Simulation summary

| Compound | Space group | Case | Theory | Remark | Result | lab value |
|---|---|---|---|---|---|---|
| In2Pt4YCa | P-6m2 | (11-20)-oriented surface, film thickness 6.8 Å | hybrid DFT (HSE06) | - | calculated band gap 0.00 eV | - |
| chalcopyrite zinc tin diarsenide | - | substitutional Sc impurity at the Zn site, 1/8 substitution | hybrid DFT (HSE06) | - | calculated widest gap near the Fermi level 0.769 eV; calculated gap between filled and empty levels 0.000 eV | undoped ZnSnAs2 (I-42d): band gap 0.7 eV |
| TiTa | P4/mmm | (101) surface, 10.3 Å film | DFT (r2SCAN) | - | density of states within about 0.2 eV of the Fermi level 1.481 states/eV per atom | - |
| EuCaPBr | P2/m | - | MACE-MPA-0 (machine-learned potential) | - | volume 28.9 Å³/atom | - |
| Ti2Zr2As4TeSe3 | C2 | - | PET-OMAD-S (machine-learned potential) | - | shear modulus (Hill average) 60.03 GPa; Young's modulus (Hill average) 147.1 GPa; highest zone-centre vibration of the computed cell 291.1 cm⁻¹; energy of mixing from ZrTiAs2Te2 and ZrTiAs2Se2 in the Imm2 structure 15.59 meV/atom; Poisson's ratio (Hill average) 0.225; longitudinal speed of sound in a polycrystal 5.013 km/s | - |
| FeOsBaO6 | P312 | neutral Ar interstitial, 27-site supercell | DFT (r2SCAN) | doubtful | spin polarisation near the Fermi level -35.32 % | - |
| Bi2Sc6Se11S | Pm | - | DFT (r2SCAN) | - | calculated band gap 1.53 eV | - |
| In2AgAuNi | P3m1 | neutral In vacancy (next to 3 Ag, 3 Au, 3 In and 2 Ni), relative to the pure elements, supercell of 30 atoms | hybrid DFT (HSE06) | doubtful: it includes the strain energy of another functional's geometry | defect formation energy 1.16 eV | - |
| Bi2Si3O9 | P63/m | Mn substituting for Si, 1 in 6 | BEEF-vdW | - | net spin moment of the cell 3 μB; largest spin moment on one atom 2.552 μB | - |
| FeNb2 | I4/mcm | substitutional Co impurity at the Fe site, 1/8 substitution | hybrid DFT (HSE06) | - | substitution energy -1.13 eV | - |
| Pd6Pt8CuMn | Cmmm | - | PET-OMat-S (machine-learned potential) | - | volume 15.1 Å³/atom | - |
| MgRb2Cl2Br2 | I4/mmm | - | r2SCAN+rVV10 | doubtful: it includes the strain energy of another functional's geometry | energy of formation -2.20 eV/atom | - |
| Ca4Sb2N | I4/mmm | (100) surface, 11.8 Å film | DFT (LDA) | doubtful: it includes the strain energy of another functional's geometry | surface energy 0.85 J/m2 | - |
| SnHgAg2Te4 | I-42m | neutral Te vacancy, relative to the pure elements, supercell of 32 atoms | MACE-MPA-0+D3(BJ) (machine-learned potential) | - | defect formation energy 1.15 eV | - |
| B4PAsSb2 | R3m | neutral As-on-Sb antisite defect (site 2 of 2), 32-site supercell | DD-RSH-CAM | - | calculated widest gap near the Fermi level 1.148 eV; calculated gap between filled and empty levels 1.148 eV | - |
| In4Sb3Se | I-42m | neutral Se vacancy, 32-site supercell | rMS-RPBEl | - | density of states within about 0.4 eV of the Fermi level 0.168 states/eV per atom | - |